Computed values

ωB97M-V/SMD//B3LYP-D4 predicts that the aqueous cleavage of the Si-O bond of Si(OH)3-OAs(OH)2 (a cluster model of arsenic-doped oxide) by HF with H3PO4 (explicit solvation by 3 extra waters, 1 molar etchant in preassociated form, associative channel) (remark: this method missed its lab check) has a gas-phase electronic component of the free-energy barrier at 25 °C of -121.3 kJ/mol, a solvation part of ΔG<sub>act</sub> (continuum model, T = 25 °C) of 98.3 kJ/mol, a ΔZPE‡ at 25 °C of 11.3 kJ/mol, a thermal enthalpy contribution to ΔG‡ at 25 °C of -5.9 kJ/mol and an entropic component of the activation free energy (−TΔS, 25 °C) of 69.9 kJ/mol.

ωB97M-V/SMD//B3LYP-D4 gives the aqueous cleavage of the Si-O bond of Si(OH)2F-OH by water (3 further explicit waters, in pure water, associative path) (remark: this method missed its lab check) a gas-phase electronic component of the free-energy barrier at 25 °C of -5.9 kJ/mol, a solvation part of ΔG<sub>act</sub> (continuum model, T = 25 °C) of 4.9 kJ/mol, a ΔZPE‡ at 25 °C of 9.7 kJ/mol, a thermal enthalpy contribution to ΔG‡ at 25 °C of -7.8 kJ/mol and an entropic component of the activation free energy (−TΔS, 25 °C) of 58.6 kJ/mol.

ωB97M-V/SMD//B3LYP-D4 gives the aqueous oxidation of the Si-Si bond of SiH(OSiH3)2-SiH3 (a cluster model of silicon's native oxide) by peracetic acid with HF (3 further explicit waters, etchant at 1 mol/L, its parts already together, multistep oxidation) (remark: this method missed its lab check) a gas-phase electronic component of the free-energy barrier at 25 °C of 69.5 kJ/mol, a solvation part of ΔG<sub>act</sub> (continuum model, T = 25 °C) of -39.6 kJ/mol, a ΔZPE‡ at 25 °C of 5.0 kJ/mol, a thermal enthalpy contribution to ΔG‡ at 25 °C of -0.8 kJ/mol and an entropic component of the activation free energy (−TΔS, 25 °C) of 60.5 kJ/mol.

ωB97M-V/SMD//B3LYP-D4 predicts that Si-N bond breaking by H2O (aqueous, Si3N4 cluster model SiF<sub>3</sub>-NHSiH<sub>3</sub>) (no explicit water beyond the model, etchant concentration 1 mol·L⁻¹, associative mechanism) (remark: this method missed its lab check; ωB97M-V's Si-N barriers are far below those from measured etch rates) has a gas-phase electronic component of the free-energy barrier at 25 °C of 82.9 kJ/mol, a solvation part of ΔG<sub>act</sub> (continuum model, T = 25 °C) of -5.2 kJ/mol, a ΔZPE‡ at 25 °C of 0.7 kJ/mol, a thermal enthalpy contribution to ΔG‡ at 25 °C of -4.0 kJ/mol and an entropic component of the activation free energy (−TΔS, 25 °C) of 30.8 kJ/mol.

ωB97M-V/SMD//B3LYP-D4 predicts that acidic Ta–O hydrolysis (cluster: TaO(OH)<sub>2</sub>-OTaO(OH)<sub>2</sub>, model for: Ta<sub>2</sub>O<sub>5</sub>, etchant: aq. H<sub>3</sub>O⁺) (reactants plus 6 explicit H2O, etchant conc. 1 M, hydrolysis route) (remark: this method missed its lab check; the metal has fewer neighbors than in many solids, so may react far more easily than its film; the metal may hold too few waters; ωB97M-V's barriers on metals are below measured ones; forms with a further bridge, which can be much lower, were left out) has a gas-phase electronic component of the free-energy barrier at 25 °C of 122.4 kJ/mol, a solvation part of ΔG<sub>act</sub> (continuum model, T = 25 °C) of -52.7 kJ/mol, a ΔZPE‡ at 25 °C of -0.4 kJ/mol, a thermal enthalpy contribution to ΔG‡ at 25 °C of -0.3 kJ/mol and an entropic component of the activation free energy (−TΔS, 25 °C) of -2.8 kJ/mol.

ωB97M-V/SMD//B3LYP-D4 predicts that acidic Hf–O hydrolysis (cluster: Hf(OH)<sub>3</sub>-OHf(OH)<sub>3</sub>, model for: HfO<sub>2</sub>, etchant: aq. H<sub>3</sub>O⁺) (reactants plus 6 explicit H2O, etchant conc. 1 M, hydrolysis route) (remark: this method missed its lab check; the metal has fewer neighbors than in many solids, so may react far more easily than its film; the metal may hold too few waters; ωB97M-V's barriers on metals are below measured ones; forms with a further bridge, which can be much lower, were left out) has a gas-phase electronic component of the free-energy barrier at 25 °C of 146.7 kJ/mol, a solvation part of ΔG<sub>act</sub> (continuum model, T = 25 °C) of -87.5 kJ/mol, a ΔZPE‡ at 25 °C of 1.2 kJ/mol, a thermal enthalpy contribution to ΔG‡ at 25 °C of -1.6 kJ/mol and an entropic component of the activation free energy (−TΔS, 25 °C) of 3.6 kJ/mol.

ωB97M-V/SMD//B3LYP-D4 gives aqueous Si–N bond breaking in SiF<sub>3</sub>–N(SiH<sub>3</sub>)<sub>2</sub> (model cluster for silicon nitride) by H<sub>2</sub>O<sub>2</sub> without breaking H<sub>2</sub>O<sub>2</sub>'s O–O bond (3 additional explicit H₂O, etchant at 1 mol L⁻¹, associative reaction path) (remark: this method missed its lab check; ωB97M-V's Si-N barriers are far below those from measured etch rates) a gas-phase electronic component of the free-energy barrier at 25 °C of 19.4 kJ/mol, a solvation part of ΔG<sub>act</sub> (continuum model, T = 25 °C) of -30.2 kJ/mol, a ΔZPE‡ at 25 °C of 7.0 kJ/mol, a thermal enthalpy contribution to ΔG‡ at 25 °C of -0.6 kJ/mol and an entropic component of the activation free energy (−TΔS, 25 °C) of 54.2 kJ/mol.

ωB97M-V/SMD//B3LYP-D4 gives the aqueous cleavage of the Si-N bond of SiF3-N(SiH3)2 (a cluster model of silicon nitride) by water (helped by acetic acid) (3 further explicit waters, etchant at 1 mol/L, associative path) (remark: this method missed its lab check; ωB97M-V's Si-N barriers are far below those from measured etch rates) a gas-phase electronic component of the free-energy barrier at 25 °C of -19.1 kJ/mol, a solvation part of ΔG<sub>act</sub> (continuum model, T = 25 °C) of -14.0 kJ/mol, a ΔZPE‡ at 25 °C of 9.2 kJ/mol, a thermal enthalpy contribution to ΔG‡ at 25 °C of -1.2 kJ/mol and an entropic component of the activation free energy (−TΔS, 25 °C) of 60.0 kJ/mol.

ωB97M-V/SMD//B3LYP-D4 predicts that the aqueous cleavage of the In-O bond of In(OH)2(H2O)-OIn(OH)2(H2O) (a cluster model of In2O3) by acid hydrolysis with H3O⁺ (3 further explicit waters, etchant at 1 mol/L, hydrolysis) (remark: this method missed its lab check; the metal has fewer neighbors than in many solids, so may react far more easily than its film; the metal may hold too few waters; ωB97M-V's barriers on metals are below measured ones; forms with a further bridge, which can be much lower, were left out) has a gas-phase electronic component of the free-energy barrier at 25 °C of 74.8 kJ/mol, a solvation part of ΔG<sub>act</sub> (continuum model, T = 25 °C) of -22.6 kJ/mol, a ΔZPE‡ at 25 °C of -7.0 kJ/mol, a thermal enthalpy contribution to ΔG‡ at 25 °C of 0.9 kJ/mol and an entropic component of the activation free energy (−TΔS, 25 °C) of -2.4 kJ/mol.

ωB97M-V/SMD//B3LYP-D4 predicts that Si–O bond cleavage by aqueous F⁻ in the low-k organosilicate cluster model Si(CH<sub>3</sub>)<sub>2</sub>(OH)-OSi(OH)<sub>3</sub> (3 additional explicit H₂O, etchant at 1 mol L⁻¹, associative reaction path) (remark: this method missed its lab check) has a gas-phase electronic component of the free-energy barrier at 25 °C of -99.8 kJ/mol, a solvation part of ΔG<sub>act</sub> (continuum model, T = 25 °C) of 83.6 kJ/mol, a ΔZPE‡ at 25 °C of 20.5 kJ/mol, a thermal enthalpy contribution to ΔG‡ at 25 °C of -7.5 kJ/mol and an entropic component of the activation free energy (−TΔS, 25 °C) of 73.3 kJ/mol.

ωB97M-V/SMD//B3LYP-D4 gives the aqueous cleavage of the Ta-O bond of TaO(OH)2-OTaO(OH)2 (a cluster model of Ta2O5) by F⁻ (no further explicit waters, etchant at 1 mol/L, a path on which the metal first binds the new group) (remark: this method missed its lab check; the metal has fewer neighbors than in many solids, so may react far more easily than its film; the metal may hold too few waters; with so few waters the barrier may be far off; ωB97M-V's barriers on metals are below measured ones; forms with a further bridge, which can be much lower, were left out) a gas-phase electronic component of the free-energy barrier at 25 °C of 80.6 kJ/mol, a solvation part of ΔG<sub>act</sub> (continuum model, T = 25 °C) of 2.4 kJ/mol, a ΔZPE‡ at 25 °C of -1.4 kJ/mol, a thermal enthalpy contribution to ΔG‡ at 25 °C of -2.7 kJ/mol and an entropic component of the activation free energy (−TΔS, 25 °C) of 4.0 kJ/mol.

ωB97M-V/SMD//B3LYP-D4 gives the aqueous oxidation of the Ge-Ge bond of GeH3-GeH3 (a cluster model of germanium) by H2O2 with F⁻ (3 further explicit waters, etchant at 1 mol/L, its parts already together, one-step oxidation) (remark: this method missed its lab check; ωB97M-V's barriers for Ge and SiGe are far above those from measured etch rates) a gas-phase electronic component of the free-energy barrier at 25 °C of 69.3 kJ/mol, a solvation part of ΔG<sub>act</sub> (continuum model, T = 25 °C) of 51.0 kJ/mol, a ΔZPE‡ at 25 °C of -3.1 kJ/mol, a thermal enthalpy contribution to ΔG‡ at 25 °C of 0.9 kJ/mol and an entropic component of the activation free energy (−TΔS, 25 °C) of 46.5 kJ/mol.